DFT results

vitreous Si2N2O, reaction Si-O + HBr → Si-Br + H-O of one molecule with one Si-O bond, molecule in place ahead of cleavage of one typical 1.6 Å bond, between the attacked Si center with 3 O and 1 N ligands and a leaving O shared by 2 Si at an angle of 145 degrees / r²SCAN+rVV10 (remark: a learned potential made the glass; other bonds change too) / QTAIM charge of the attacked Si center 3.22 e / Bader effective charge of the departing O atom -1.65 e / net atomic charge of the molecule's Br from Bader analysis -0.22 e / QTAIM charge of the transferred H atom 0.18 e
vitreous Si3N4, reaction Si-N + HCl → Si-Cl + H-N of one molecule with one Si-N bond, after reaction at a single typical 1.68 Å bond, target Si originally 4-fold coordinated by N, leaving N 3-fold by Si at 126° and 137° to the bond / r²SCAN+rVV10 (remark: a learned potential made the glass; other bonds change too; the molecule splits at another bond first; the attacked bond doesn't fully break) / QTAIM charge of the attacked Si center 3.09 e / Bader effective charge of the departing N atom -2.01 e / net atomic charge of the molecule's Cl from Bader analysis -0.79 e / QTAIM charge of the transferred H atom 0.43 e
organosilicate glass (SiCOH) with one methyl group to three Si (modelled as Si30C10O55H30), reaction Si-CH3 + H2O → Si-OH + CH4 of one molecule with one Si-CH3 bond, at one 1.83 Å bond picked for a low transition state, with the attacked Si bonded to 3 O and 1 C, and the leaving C to 3 H and 1 Si at angles of 110°, 111° and 112° to the bond, before the molecule comes / r²SCAN+rVV10 (remark: the glass is a bond-switching model) / QTAIM charge of the attacked Si center 3.15 e / Bader effective charge of the departing C atom -0.73 e
organosilicate glass (SiCOH) with two methyl groups to three Si (modelled as Si27C18O45H54), reaction Si-CH3 + CH3OH → Si-OCH3 + CH4 of one molecule with one Si-CH3 bond, at one 1.83 Å bond picked for a low transition state, with the attacked Si bonded to 3 O and 1 C, and the leaving C to 3 H and 1 Si at angles of 111°, 111° and 111° to the bond, in the product / r²SCAN+rVV10 (remark: the glass is a bond-switching model) / QTAIM charge of the attacked Si center 3.26 e / net atomic charge of the molecule's O from Bader analysis -1.39 e
amorphous SiOCN network in which 11% of the atoms are hydrogen (simulation cell Si40O40N18C10H14), reaction Si-C + HF → Si-F + H-C of one molecule with one Si-C bond, at one 1.98 Å bond picked for a low transition state, with the attacked Si bonded to 2 O, 1 N and 1 C, and the leaving C to 2 H and 2 Si at angles of 97°, 109° and 140° to the bond, with the molecule beside it, before it reacts / r²SCAN+rVV10 (remark: the glass is a bond-switching model) / QTAIM charge of the attacked Si center 3.04 e / Bader effective charge of the departing C atom -1.33 e / net atomic charge of the molecule's F from Bader analysis -0.80 e / QTAIM charge of the transferred H atom 0.76 e
FSG (SiOF) with 7 at.% F (modeled as Si36F8O68), reaction Si-F + HBr → Si-Br + HF of one molecule with one Si-F bond, at one 1.58 Å bond picked as typical, with the attacked Si bonded to F at 1.58, O at 1.60, O at 1.62 and O at 1.62 Å, and the leaving F to 1 Si, in the product / r²SCAN+rVV10 (remark: the glass is a bond-switching model) / QTAIM charge of the attacked Si center 3.15 e / net atomic charge of the molecule's Br from Bader analysis -0.69 e
carbon-bridged OSG (SiCOH) with bridging CH2:O = 1:3 (model Si32C16O48H32), reaction Si-O + HBr → Si-Br + H-O of one molecule with one Si-O bond, TS, one representative site with initial d(Si–O) = 1.62 Å and ∠Si–O–Si = 136°, attacked Si neighbors 4 O, leaving O neighbors 2 Si / r²SCAN+rVV10 (remark: the glass is a bond-switching model; the attacked bond doesn't fully break) / QTAIM charge of the attacked Si center 3.17 e / Bader effective charge of the departing O atom -1.52 e / net atomic charge of the molecule's Br from Bader analysis -0.68 e / QTAIM charge of the transferred H atom 0.66 e
amorphous SiC:H with a hydrogen content of 42 at.% (simulation cell Si40C44H60), reaction Si-Si + H2O → Si-OH + H-Si of one molecule with one Si-Si bond, at one 2.31 Å bond picked as typical, with the attacked Si bonded to 1 H, 2 C and 1 Si, and the leaving Si to 2 C and 2 Si at angles of 103°, 113° and 114° to the bond, with the molecule beside it, before it reacts / r²SCAN+rVV10 (remark: the glass is a bond-switching model) / QTAIM charge of the attacked Si center 2.13 e / Bader effective charge of the departing Si atom 1.51 e / net atomic charge of the molecule's O from Bader analysis -1.25 e / QTAIM charge of the transferred H atom 0.61 e
amorphous Si36O75H6 cell representing SiO2 with one OH per six silicon atoms, reaction Si-O + NH3 → Si-NH2 + H-O of one molecule with one Si-O bond, at one 1.62 Å bond picked for a low product, with the attacked Si bonded to 4 O, and the leaving O to 2 Si at an angle of 152° to the bond, at the transition state / r²SCAN+rVV10 (remark: the glass is a bond-switching model) / QTAIM charge of the attacked Si center 3.23 e / Bader effective charge of the departing O atom -1.56 e / net atomic charge of the molecule's N from Bader analysis -1.51 e / QTAIM charge of the transferred H atom 0.52 e
H-free amorphous silicon oxycarbide with 9 at.% C (Si42C10O64 model), reaction Si-C + HF → Si-F + H-C of one molecule with one Si-C bond, at one 1.89 Å bond picked as typical, with the attacked Si bonded to 2 O and 2 C, and the leaving C to 4 Si at angles of 84°, 103° and 112° to the bond, before the molecule comes / r²SCAN+rVV10 (remark: the glass is a bond-switching model) / QTAIM charge of the attacked Si center 3.01 e / Bader effective charge of the departing C atom -2.68 e
a-SiCN:H with 39 at.% H (modeled as Si36N22C28H54), reaction Si-H + HCl → Si-Cl + H2 of one molecule with one Si-H bond, at one 1.49 Å bond picked as typical, with the attacked Si bonded to 2 H and 2 C, and the leaving H to 1 Si, before the molecule comes / r²SCAN+rVV10 (remark: the glass is a bond-switching model) / QTAIM charge of the attacked Si center 2.70 e / Bader effective charge of the departing H atom -0.67 e
amorphous SiBCN network in which 8% of the atoms are hydrogen (simulation cell Si28B24N54C8H10), reaction Si-C + H2 → Si-H + H-C of one molecule with one Si-C bond, one representative site, still adsorbate-free, r(Si–C) = 1.9 Å, first shell of attacked Si: 2 N + 2 C, of leaving C: 2 B + 2 Si, at 95°, 115° and 130° from the C–Si bond / r²SCAN+rVV10 (remark: the glass is a bond-switching model) / QTAIM charge of the attacked Si center 2.88 e / Bader effective charge of the departing C atom -2.61 e
SiOₓ glass (x = 1.75, simulated as Si40O70), reaction Si-O + HF → Si-F + H-O of one molecule with one Si-O bond, at one 1.63 Å bond picked for a low product, with the attacked Si bonded to 4 O, and the leaving O to 2 Si at an angle of 139° to the bond, in the product / r²SCAN+rVV10 (remark: the glass is a bond-switching model) / QTAIM charge of the attacked Si center 3.28 e / Bader effective charge of the departing O atom -1.46 e / net atomic charge of the molecule's F from Bader analysis -0.85 e / QTAIM charge of the transferred H atom 0.65 e
amorphous Si44N62H26 (a model of SiN:H at 20 at.% H concentration), reaction Si-H + H2 → Si-H + H2 of one molecule with one Si-H bond, at one 1.49 Å bond picked for a low transition state, with the attacked Si bonded to 1 H and 3 N, and the leaving H to 1 Si, before the molecule comes / r²SCAN+rVV10 (remark: the glass is a bond-switching model) / QTAIM charge of the attacked Si center 3.00 e / Bader effective charge of the departing H atom -0.69 e
vitreous Na2Si2O5, reaction Si-O + H2O → Si-OH + H-O of one molecule with one Si-O bond, at one 1.56 Å bond picked as typical, with the attacked Si bonded to 4 O, and the leaving O to 1 Si and 3 Na at angles of 112°, 113° and 144° to the bond, with the molecule beside it, before it reacts / r²SCAN+rVV10 (remark: a learned potential made the glass; other bonds change too) / QTAIM charge of the attacked Si center 3.21 e / Bader effective charge of the departing O atom -1.60 e / net atomic charge of the molecule's O from Bader analysis -1.37 e / QTAIM charge of the transferred H atom 0.64 e
vitreous SiO2, reaction Si-O + H2O → Si-OH + H-O of one molecule with one Si-O bond, in the final state, for one site chosen for a low-lying TS (bond length 1.63 Å, attacked Si neighbors: 4 O, leaving O neighbors: 2 Si, Si–O–Si angle: 117°) / r²SCAN+rVV10 (remark: a learned potential made the glass; the attacked bond doesn't fully break) / QTAIM charge of the attacked Si center 3.25 e / Bader effective charge of the departing O atom -1.52 e / net atomic charge of the molecule's O from Bader analysis -1.43 e / QTAIM charge of the transferred H atom 0.71 e